DFT results

Compound & Symmetry & Functional & Result \\
\hline
ε-Cu$_{3}$Sn & Pmmn, #59 & r2SCAN & interband imaginary permittivity ε″ at 3 eV 15; interband imaginary permittivity ε″ at 5 eV 7.0 \\
rhombohedral CaScMg$_{2}$Au$_{4}$ & R$\bar{3}$m, #166 & r2SCAN & interband imaginary permittivity ε″ at 3 eV 6.7; interband imaginary permittivity ε″ at 5 eV 5.3 \\
tetragonal ZrTi$_{2}$Pt$_{9}$ & P4/mmm, #123 & r2SCAN & interband imaginary permittivity ε″ at 0.5 eV 15; interband imaginary permittivity ε″ at 0.75 eV 19; interband imaginary permittivity ε″ at 1 eV 35; interband imaginary permittivity ε″ at 1.25 eV 31; interband imaginary permittivity ε″ at 1.5 eV 28; interband imaginary permittivity ε″ at 2 eV 42 \\
hexagonal Mg$_{3}$IrGa$_{3}$Ge$_{2}$ & P$\bar{6}$2m, #189 & r2SCAN & interband imaginary permittivity ε″ at 3 eV 22; interband imaginary permittivity ε″ at 5 eV 7.7 \\
orthorhombic La$_{2}$SnP & Cmcm, #63 & r²SCAN+rVV10 & interband imaginary permittivity ε″ at 0.5 eV 16; interband imaginary permittivity ε″ at 0.75 eV 14; interband imaginary permittivity ε″ at 1 eV 14; interband imaginary permittivity ε″ at 1.25 eV 14; interband imaginary permittivity ε″ at 1.5 eV 9.0; interband imaginary permittivity ε″ at 2 eV 10 \\
ZrCuP & P4/nmm & r2SCAN & interband imaginary permittivity ε″ at 0.5 eV 42; interband imaginary permittivity ε″ at 0.75 eV 41; interband imaginary permittivity ε″ at 1 eV 31; interband imaginary permittivity ε″ at 1.25 eV 25; interband imaginary permittivity ε″ at 1.5 eV 22; interband imaginary permittivity ε″ at 2 eV 20 \\
orthorhombic HfSb & Cmcm, #63 & r2SCAN & interband imaginary permittivity ε″ at 3 eV 15; interband imaginary permittivity ε″ at 5 eV 15 \\
monoclinic Ca$_{3}$In$_{2}$Si$_{4}$ & C2/m, #12 & r2SCAN & interband imaginary permittivity ε″ at 0.5 eV 16; interband imaginary permittivity ε″ at 0.75 eV 9.1; interband imaginary permittivity ε″ at 1 eV 12; interband imaginary permittivity ε″ at 1.25 eV 16; interband imaginary permittivity ε″ at 1.5 eV 23; interband imaginary permittivity ε″ at 2 eV 24 \\
tetragonal La$_{2}$ScPd$_{3}$Sn$_{4}$ & P$\bar{4}$m2, #115 & r2SCAN & interband imaginary permittivity ε″ at 3 eV 10; interband imaginary permittivity ε″ at 5 eV 8.1 \\
La2Rh6Sb & C2/m & r2SCAN & interband imaginary permittivity ε″ at 0.5 eV 83; interband imaginary permittivity ε″ at 0.75 eV 61; interband imaginary permittivity ε″ at 1 eV 51; interband imaginary permittivity ε″ at 1.25 eV 40; interband imaginary permittivity ε″ at 1.5 eV 30; interband imaginary permittivity ε″ at 2 eV 20 \\
Hf2ZrPtAu2Al3 & Amm2 & r2SCAN & interband imaginary permittivity ε″ at 0.5 eV 23; interband imaginary permittivity ε″ at 0.75 eV 34; interband imaginary permittivity ε″ at 1 eV 32; interband imaginary permittivity ε″ at 1.25 eV 30; interband imaginary permittivity ε″ at 1.5 eV 28; interband imaginary permittivity ε″ at 2 eV 21 \\
orthorhombic Y$_{3}$IrPtAl$_{2}$Sn$_{2}$ & Amm2, #38 & r2SCAN & interband imaginary permittivity ε″ at 3 eV 14; interband imaginary permittivity ε″ at 5 eV 8.9 \\
orthorhombic Ir$_{2}$PdZn$_{8}$ & Immm, #71 & r2SCAN & interband imaginary permittivity ε″ at 0.5 eV 77; interband imaginary permittivity ε″ at 0.75 eV 39; interband imaginary permittivity ε″ at 1 eV 34; interband imaginary permittivity ε″ at 1.25 eV 26; interband imaginary permittivity ε″ at 1.5 eV 25; interband imaginary permittivity ε″ at 2 eV 18 \\
tetragonal MgCo$_{2}$Ga & P4/mmm, #123 & r2SCAN & interband imaginary permittivity ε″ at 3 eV 11; interband imaginary permittivity ε″ at 5 eV 13 \\
Ti2Pd6Cu & Fmmm & r2SCAN & interband imaginary permittivity ε″ at 0.5 eV 57; interband imaginary permittivity ε″ at 0.75 eV 46; interband imaginary permittivity ε″ at 1 eV 41; interband imaginary permittivity ε″ at 1.25 eV 39; interband imaginary permittivity ε″ at 1.5 eV 33; interband imaginary permittivity ε″ at 2 eV 26 \\
hexagonal Tc$_{2}$C & P6$_{3}$/mmc, #194 & r2SCAN & interband imaginary permittivity ε″ at 3 eV 32; interband imaginary permittivity ε″ at 5 eV 14 \\